Within HSE06, NiAu4Zn3 (P4/mmm) is found to have a calculated band gap of 0.00 eV. A (110) slab of RbKMnF$_{6}$ (#216) (8.8 Å film) was studied in HSE06, where its calculated band gap equals 5.58 eV. Ta$_{2}$NbMo$_{9}$ (#71) was studied in HSE06, where its calculated band gap equals 0.00 eV. TiMo$_{3}$Ga$_{2}$C$_{2}$ (#156) was studied in HSE06, where its calculated band gap equals 0.00 eV. Within r2SCAN+D3(BJ), an atomically thin sheet of NbS$_{2}$ (#187) (1 layer) is found to have a calculated band gap of 0.00 eV. Measurements on bulk NbS2 (2H, P63/mmc) find a band gap of 0 eV (a metal, no gap). A (010) slab of Ag$_{2}$GeSbS$_{4}$ (#31) (12.0 Å film) was studied in HSE06, where its calculated band gap equals 0.00 eV. A (100) slab of CaTiF$_{6}$ (#12) (12.3 Å film) was studied in HISS, where its calculated band gap equals 7.86 eV. Ag$_{3}$InP$_{2}$O$_{8}$ (#12) was studied in HSE06, where its calculated band gap equals 3.01 eV. A (001) slab of SnGe$_{3}$ (#63) (6.3 Å film, hydrogen-capped) was studied in optB88-vdW, where its calculated band gap equals 0.88 eV. Within HSE03, a (001) film of ZnInGa (about 12 Å thick (on the ordered crystal's own axes), with Al for the outermost Ga) is found to have a calculated band gap of 0.00 eV. A (100) slab of Ba$_{5}$Sr$_{4}$ (#139) (7.2 Å film) was studied in HSE06, where its calculated band gap equals 0.00 eV. Ru3Co3CuNi (Pmm2) was studied in r2SCAN, where its calculated band gap equals 0.00 eV. Within SCAN, Cd$_{3}$NiAu$_{2}$ (#123) is found to have a calculated band gap of 0.00 eV. A (001) slab of HfPd$_{8}$Al$_{2}$ (#71) (18.2 Å film) was studied in HSE06, where its calculated band gap equals 0.00 eV. Ta2Ru (P4/mmm) was studied in TASK, where its calculated band gap equals 0.00 eV. Zr$_{6}$FeAs$_{2}$ (#189) was studied in HSE06, where its calculated band gap equals 0.00 eV. ScZrSe3 (P-6c2) was studied in HISS, where its calculated band gap equals 0.00 eV. Ca$_{3}$Pd$_{2}$As$_{4}$ (#12) was studied in LDA, where its calculated band gap equals 0.00 eV. A (100) slab of YPd$_{2}$Si (#62) (3.6 Å film) was studied in HSE06, where its calculated band gap equals 0.00 eV. Within PBEsol, IrCo$_{5}$ (#8) is found to have a calculated band gap of 0.00 eV. YBaTe2H (P4/mmm) was studied in HSE06, where its calculated band gap equals 1.54 eV. A (100) slab of Ag$_{2}$In$_{2}$Sn (#127) (16.4 Å film) was studied in PBEsol, where its calculated band gap equals 0.00 eV. Within MS0, CaCu4SbAs (Cmmm) is found to have a calculated band gap of 0.00 eV. A (100) slab of Sr$_{2}$Ag$_{2}$Ga (#15) (20.0 Å film) was studied in PBEsol, where its calculated band gap equals 0.00 eV.